Calculated properties

Hole-type charge carriers in NaCdVO<sub>4</sub> (#63) was studied in HSE06 + spin-orbit coupling, where its thermoelectric power (TEP) at 900 K with doping of 1e+18 per cubic centimetre equals 784 μV K⁻¹, its thermoelectric power (TEP) at 900 K with doping of 1e+19 per cubic centimetre equals 586 μV K⁻¹, its thermoelectric power (TEP) at 900 K with doping of 1e+20 per cubic centimetre equals 390 μV K⁻¹ and its thermoelectric power (TEP) at 900 K with doping of 1e+21 per cubic centimetre equals 211 μV K⁻¹.

CaSn<sub>4</sub>Te<sub>5</sub> (#139) was studied in r2SCAN + spin-orbit coupling (remark: The undoped crystal's own electrons and holes change the coefficient by 10 μV/K or more up to 10¹⁹ per cm³ at 600 K and up to 10¹⁹ at 900 K, and the second set's often at heavier doping and lower temperature too. Those values hang on the gap, and on giving electrons and holes the same relaxation time. r2SCAN usually makes a gap too narrow. HSE06 gives these bands a gap of 0.32 eV), where its a-axis Seebeck coefficient α<sub>a</sub> (undoped, T = 300 K) equals 108 μV K⁻¹, its a-axis Seebeck coefficient α<sub>a</sub> (undoped, T = 600 K) equals 108 μV K⁻¹, its a-axis Seebeck coefficient α<sub>a</sub> (undoped, T = 900 K) equals 96 μV K⁻¹, its thermoelectric power of the undoped crystal parallel to the c axis at 300 K equals 114 μV K⁻¹, its thermoelectric power of the undoped crystal parallel to the c axis at 600 K equals 8 μV K⁻¹ and its thermoelectric power of the undoped crystal parallel to the c axis at 900 K equals -12 μV K⁻¹.

Within r2SCAN meta-GGA, ZrAsO<sub>4</sub> (#8) is found to have a peak electromechanical coupling k² of the shear thickness mode of 1.8 %, a maximum effective transverse piezoelectric coefficient e<sub>31</sub>,f of 0.35 C m⁻² and a highest piezoelectric harvester figure of merit of 1.2 GPa.

CsFe(HPO<sub>4</sub>)F<sub>2</sub> (#20) was studied in r2SCAN+U and HSE06, where its single-crystal elastic constant C44 equals 26.1 GPa, its single-crystal elastic constant C55 equals 34.6 GPa and its single-crystal elastic constant C66 equals 20.9 GPa.